Formula & Symmetry & System & Theory & Remark & Result \\
\hline
Ba2SrIrS6 & Fm-3m & - & DFT (PBEsol) & doubtful: a missing or small moment may come from starting with too little spin, or none & electronic DOS in a window of about ±0.2 eV centered on the Fermi energy 1.295 states/eV per atom \\
NbMoSe4 & Cmm2 & - & SCAN+rVV10 & - & electronic DOS in a window of about ±0.2 eV centered on the Fermi energy 0.523 states/eV per atom \\
Mn5CuGe2 & Amm2 & under uniaxial strain of -3% in the [010] direction, other dimensions fixed & DFT (PBEsol) & - & electronic DOS in a window of about ±0.2 eV centered on the Fermi energy 0.879 states/eV per atom; spin polarization near EF 31.82 %; highest spin magnetic moment among all atomic sites 1.843 Bohr magnetons; strain energy Es 10.83 meV/atom; stress along the uniaxial loading direction (positive for tension) -9.955 GPa \\
MoCo3 & P-6m2 & - & MVS & - & electronic DOS in a window of about ±0.2 eV centered on the Fermi energy 0.967 states/eV per atom; Fermi velocity averaged over the Fermi surface 3.322 10⁵ m/s; spin polarization near EF -46.35 %; highest spin magnetic moment among all atomic sites 1.898 Bohr magnetons \\
CaBe2Ge2-type YIr2Si2 & - & ε_[001] = -2.4%, uniaxial & DFT (r2SCAN) & - & electronic DOS in a window of about ±0.2 eV centered on the Fermi energy 0.453 states/eV per atom; strain energy Es 6.161 meV/atom; stress along the uniaxial loading direction (positive for tension) -4.864 GPa \\
Nb5MnAu4 & P4/mmm & - & DFT (r2SCAN) & - & electronic DOS in a window of about ±0.2 eV centered on the Fermi energy 0.827 states/eV per atom \\
Ti4AlGeC2 & P-6m2 & - & LAK & - & electronic DOS in a window of about ±0.2 eV centered on the Fermi energy 0.375 states/eV per atom \\
PtP2O2 & R-3m & - & vdW-DF-cx & - & electronic DOS in a window of about ±0.2 eV centered on the Fermi energy 0.244 states/eV per atom \\
SrNbPO2 & P4/mmm & - & LAK & - & electronic DOS in a window of about ±0.2 eV centered on the Fermi energy 0.053 states/eV per atom \\
V3FeAl2C2 & P3m1 & - & DFT (r2SCAN) & - & electronic DOS in a window of about ±0.2 eV centered on the Fermi energy 0.435 states/eV per atom; spin polarization near EF -25.76 %; highest spin magnetic moment among all atomic sites 1.912 Bohr magnetons \\
Ta3Ru & P4/mmm & (001) biaxial strain, ε = +1.5% & AM05 & - & electronic DOS in a window of about ±0.2 eV centered on the Fermi energy 0.453 states/eV per atom; Fermi velocity averaged over the Fermi surface 5.361 10⁵ m/s \\
VN2S6 & R3 & - & r2SCAN+rVV10 & - & electronic DOS in a window of about ±0.2 eV centered on the Fermi energy 0.394 states/eV per atom \\